Simulation summary

freestanding Hf0.5Zr0.5O2 membrane with (001) faces and 6 cation layers, derived from the tetragonal P42/nmc polymorph, 2 O replaced (2 F for each) per 26 Å² surface cell per side, layer-by-layer Hf/Zr ordering, indices of the 3.6 × 3.6 × 5.2 Å bulk cell
functional: r2SCAN+rVV10
remark: not checked against measurements; it may have no barrier to the lower form; only metastable
average surface M–O_2c bond length: 1.94 Å
average Bader charge on surface O atoms bonded to 2 cations: -1.15 e